DFT results

Formula & Symmetry & System & Theory & Vacuum work function [eV] & observed \\
\hline
YGe2 & Cmcm & (130) surface & r²SCAN & 3.80 & - \\
ditungsten boride (W2B) & I4/mcm & (112) surface plane & r²SCAN & 4.20 & - \\
Cu-In-Pb compound CuInPb2 & I4/mcm & (001) surface plane & r²SCAN & 3.84 & - \\
lanthanum nickel selenide (La2Ni2Se) & P6_3/mmc & (10-12) surface plane & r²SCAN & 2.55 & - \\
Pt-Pb compound Pt8Pb & I4/mmm & (301) surface plane & r²SCAN & 5.24 & - \\
MnNiRh2Ga2 & Immm & (010) surface & r²SCAN & 4.73 & - \\
La-Rh compound La6Rh5 & Pnnm & (103) surface plane & r²SCAN & 2.18 & - \\
ordered Zr0.5Ti0.5N(10-14) slab & R-3m & - & r²SCAN & 2.36 & - \\
D019 lanthanum trialuminide(11-20) slab & - & - & r²SCAN & 3.46 & - \\
Mn-Fe-Ga compound MnFe3Ga & P2_1/m & (10-3) surface plane & r²SCAN & 4.44 & - \\
NiB & Cmcm & (130) surface, no spin & r²SCAN & 5.32 & - \\
La-Ni-Bi compound La3NiBi & Pnma & (001) surface plane, spin-restricted & r²SCAN & 2.40 & - \\
SrZr4C3N2 & R-3m & (0001) surface & r²SCAN & 2.71 & - \\
Nb-Ga-Al compound NbGaAl2 & I-4m2 & (112) surface plane & r²SCAN & 4.26 & - \\
zirconium nitride (Zr7N9) & C2/m & (10-2) surface plane & r²SCAN & 4.04 & - \\
thorium diboride (ThB2) & P6/mmm & (11-21) surface plane & r²SCAN & 2.35 & - \\
ordered Hf0.5Ti0.5Rh(100) slab & I4/mmm & - & r²SCAN & 4.17 & - \\
Hf5Sn4 & P63/mcm & (10-10) surface & r²SCAN & 4.44 & - \\
niobium aluminum carbide (Nb3Al2C) & P4_132 & (210) surface plane & r²SCAN & 4.03 & - \\
Cu-Al compound CuAl3 & P4/mmm & (101) surface plane & r²SCAN & 4.18 & - \\
Ni-Pt compound Ni3Pt2 & P-1 & (102) surface plane & r²SCAN & 5.03 & - \\
La-Cu-Al compound La2CuAl3 & P6/mmm & (20-21) surface plane & r²SCAN & 3.39 & - \\
yttrium zirconium tin antimonide (Y3Zr2Sn2Sb) & Cmcm & (100) surface plane & r²SCAN & 2.99 & - \\
La5InN4 & P63/mmc & (21-30) surface & r²SCAN & 2.04 & - \\
Hg5Ta2Te2S2 & P-3m1 & (0001) surface & r²SCAN & 5.47 & - \\
Mn-Ni-Al compound MnNi3Al4 & P4/mmm & (104) surface plane & r²SCAN & 4.77 & - \\
Nb4SiC3 MAX phase(10-12) slab & - & - & r²SCAN & 3.60 & - \\
hafnium (Hf) & P6/mmm & (10-12) surface plane & r²SCAN & 3.65 & Hf (hcp, P63/mmc): work function 3.9 eV (photoemission) \\
W-Co-Rh compound WCo2Rh & Cmcm & (010) surface plane & r²SCAN & 4.82 & - \\
iron manganese silicide (Fe2MnSi) & P4_2/mmc & (001) surface plane & r²SCAN & 3.63 & - \\
Y6Zr3N8F2(001) slab & P-1 & - & r²SCAN+rVV10 & 2.54 & - \\
CoNi3As8 & R-3 & (02-21) surface, no spin & r²SCAN & 4.84 & - \\